Computed values

Si0.5Ge0.5(100)-(2×1), with one H on each dimer atom, those unreacted Si-H bonds that were held in place (3 per cell) around the step Si-H* + SiMe3(NMe2) → Si-SiMe3* + HNMe2, 1.2 nm² cell by finite-field PBEsol (remark: not checked against measurements; one random arrangement of the alloy; each bond is taken as a local mode) → ΣI_IR of their stretches (before the step, E ∥ surface normal) 38 km/mol
α-Al2O3 (R-3c), substitutional Bi impurity at the Al site, q = +2, defect density 1×10²⁰ cm⁻³, without phonon-carrier scattering, orientational average by r²SCAN + T-matrix and Boltzmann transport (remark: this method missed its lab check on dopants that give free carriers; the defect's scattering is probably a little low; may not be converged in the phonon mesh) → lattice thermal conductivity κ_L at room temperature including only the force-constant perturbation of the defect 33.5 W/(m·K)